Simulation summary

alpha-quartz SiO$_{2}$ in P3$_{2}$21, V$_{\mathrm{O}}$–As$_{\mathrm{Si}}$ complex, charge 0, spin 1/2, about C1 symmetry, nucleus: O with 2 Si at 1.62 Å, 1.62 Å from the atom with the most spin, the higher in isotropic coupling's size of 2 such; r2SCAN on HSE06 geometries (remark: in a test radical the isotropic part was over 25% off the all-electron value); isotropic ¹⁷O hyperfine constant A$_{iso}$: -64.8 MHz; uniaxial hyperfine constant b of the oxygen-17 nucleus (A∥ = a + 2b): -11.3 MHz
monoclinic HfO2 in P21/c, Si on Hf's site next to a vacancy of O, charge -1, spin 1/2, on the O site with 3 Hf at a mean 2.08 Å, about C1 symmetry, nucleus: O with 1 Si at 1.70 Å and 2 Hf at 2.08 to 2.19 Å, 1.7 Å from the atom with the most spin; r2SCAN on HSE06 geometries (remark: in a test radical the isotropic part was over 25% off the all-electron value); isotropic ¹⁷O hyperfine constant A$_{iso}$: -32.9 MHz; uniaxial hyperfine constant b of the oxygen-17 nucleus (A∥ = a + 2b): -6.35 MHz
corundum (Al$_{2}$O$_{3}$), O$_{\mathrm{i}}$, charge +2, spin 1, about C1 symmetry, nucleus: O with 4 Al at 1.91 to 2.18 Å and 1 O at 2.11 Å, 2.11 Å from the atom with the most spin; DD-PBE0 on HSE06 geometries (remark: a lower, rearranged state exists; the ground state is unsure); isotropic ¹⁷O hyperfine constant A$_{iso}$: -29.3 MHz; uniaxial hyperfine constant b of the oxygen-17 nucleus (A∥ = a + 2b): -55.9 MHz; nuclear quadrupole coupling constant of ¹⁷O: -10.9 MHz; integrated spin magnetization in the atom's Voronoi volume: 0.686 electrons
monoclinic Ga$_{2}$O$_{3}$, Cu$_{\mathrm{Ga}}$, charge 0, spin 1, on the Ga site with 6 O at a mean 2.00 Å, about Cs symmetry, nucleus: O with 2 Ga at 1.84 to 1.94 Å and 1 Cu at 1.97 Å, 1.97 Å from the atom with the most spin, mean of 2 alike; PBEsol on HSE06 geometries; isotropic ¹⁷O hyperfine constant A$_{iso}$: -25.8 MHz; uniaxial hyperfine constant b of the oxygen-17 nucleus (A∥ = a + 2b): -14.8 MHz; nuclear quadrupole coupling constant of ¹⁷O: 6.05 MHz; integrated spin magnetization in the atom's Voronoi volume: 0.182 electrons
HfZrO4 in Pc, C on O's site next to a vacancy of O, polar orthorhombic phase, Hf and Zr in alternate (001) planes, charge -1, spin 1/2, on the O site with 1 Hf and 2 Zr at a mean 2.11 Å and the O site with 2 Hf and 2 Zr at a mean 2.19 Å, about C1 symmetry, nucleus: O with 2 Zr at 2.06 to 2.13 Å and 1 Hf at 2.14 Å, 2.13 Å from the atom with the most spin; r2SCAN on HSE06 geometries (remark: this charge is never the stable one; in a test radical the isotropic part was over 25% off the all-electron value); isotropic ¹⁷O hyperfine constant A$_{iso}$: -8.20 MHz; uniaxial hyperfine constant b of the oxygen-17 nucleus (A∥ = a + 2b): -3.09 MHz
Si2N2O in Cmc21, B on Si's site next to a vacancy of N, charge -1, spin 1/2, about C1 symmetry, nucleus: O with 1 B at 1.42 Å and 1 Si at 1.62 Å, 1.42 Å from the atom with the most spin; r2SCAN on HSE06 geometries (remark: this charge is never the stable one; in a test radical the isotropic part was over 25% off the all-electron value); isotropic ¹⁷O hyperfine constant A$_{iso}$: -61.5 MHz; uniaxial hyperfine constant b of the oxygen-17 nucleus (A∥ = a + 2b): -4.11 MHz
ZnGaInO$_{4}$ in P2/m, O$_{\mathrm{i}}$–Hf$_{\mathrm{In}}$ complex, Ga and Zn ordered in rows, charge 0, spin 1/2, on the In site with 6 O at a mean 2.19 Å, about Cs symmetry, nucleus: O with 1 Zn at 1.98 Å and 3 In at 2.09 to 2.21 Å, 2.51 Å from the atom with the most spin, mean of 2 alike; HSE06 (remark: this charge is never the stable one); isotropic ¹⁷O hyperfine constant A$_{iso}$: -13.8 MHz; uniaxial hyperfine constant b of the oxygen-17 nucleus (A∥ = a + 2b): -5.04 MHz; nuclear quadrupole coupling constant of ¹⁷O: 1.36 MHz; quadrupolar asymmetry parameter η$_{Q}$: 0.89; integrated spin magnetization in the atom's Voronoi volume: 0.028 electrons; spin-up minus spin-down s occupation in the atom's PAW sphere: 0.002 electrons
anatase TiO$_{2}$, Al$_{\mathrm{Ti}}$, charge +1, spin 1, about Cs symmetry, nucleus: O with 1 Al at 1.98 Å and 2 Ti at 2.10 to 2.28 Å, with the most spin, mean of 2 alike; r2SCAN on HSE06 geometries (remark: a lower, rearranged state exists; in a test radical the isotropic part was over 25% off the all-electron value); isotropic ¹⁷O hyperfine constant A$_{iso}$: -48.2 MHz; uniaxial hyperfine constant b of the oxygen-17 nucleus (A∥ = a + 2b): -60.4 MHz
alpha-quartz GeO$_{2}$ in P3$_{1}$21, N$_{\mathrm{O}}$, charge +1, spin 1, about C1 symmetry, nucleus: O with 2 Ge at 1.74 to 1.75 Å, 3.16 Å from the atom with the most spin; r2SCAN on HSE06 geometries (remark: a lower, rearranged state exists; in a test radical the isotropic part was over 25% off the all-electron value); isotropic ¹⁷O hyperfine constant A$_{iso}$: -3.18 MHz; uniaxial hyperfine constant b of the oxygen-17 nucleus (A∥ = a + 2b): -1.35 MHz
c-In$_{2}$O$_{3}$, Fe$_{\mathrm{In}}$, charge 0, spin 5/2, on the In site with 6 O at a mean 2.19 Å, about C2 symmetry, nucleus: O with 1 Fe at 2.09 Å and 3 In at 2.16 to 2.24 Å, 2.09 Å from the atom with the most spin, mean of 2 alike; PBEsol on HSE06 geometries; isotropic ¹⁷O hyperfine constant A$_{iso}$: -11.5 MHz; uniaxial hyperfine constant b of the oxygen-17 nucleus (A∥ = a + 2b): -2.75 MHz; nuclear quadrupole coupling constant of ¹⁷O: 1.76 MHz; integrated spin magnetization in the atom's Voronoi volume: 0.135 electrons
HfSiO$_{4}$ in I4$_{1}$/amd, H$_{\mathrm{i}}$–V$_{\mathrm{Hf}}$ complex, charge 0, spin 1/2, about C1 symmetry, nucleus: O with 1 Si at 1.63 Å and 2 Hf at 2.11 to 2.29 Å, 2.82 Å from the atom with the most spin; DD-PBE0 on HSE06 geometries (remark: this charge is never the stable one); isotropic ¹⁷O hyperfine constant A$_{iso}$: -4.37 MHz; uniaxial hyperfine constant b of the oxygen-17 nucleus (A∥ = a + 2b): -4.03 MHz; nuclear quadrupole coupling constant of ¹⁷O: 3.05 MHz; integrated spin magnetization in the atom's Voronoi volume: 0.020 electrons
wurtzite ZnO, V$_{\mathrm{Zn}}$–Cu$_{\mathrm{Zn}}$ complex, charge 0, spin 3/2, about C1 symmetry, nucleus: O with 1 Cu at 1.82 Å and 2 Zn at 1.95 Å, 1.82 Å from the atom with the most spin; HSE06 (remark: sensitive to the k-mesh); isotropic ¹⁷O hyperfine constant A$_{iso}$: -12.2 MHz; uniaxial hyperfine constant b of the oxygen-17 nucleus (A∥ = a + 2b): -20.3 MHz; nuclear quadrupole coupling constant of ¹⁷O: -5.78 MHz; quadrupolar asymmetry parameter η$_{Q}$: 0.60; integrated spin magnetization in the atom's Voronoi volume: 0.437 electrons; spin-up minus spin-down s occupation in the atom's PAW sphere: 0.008 electrons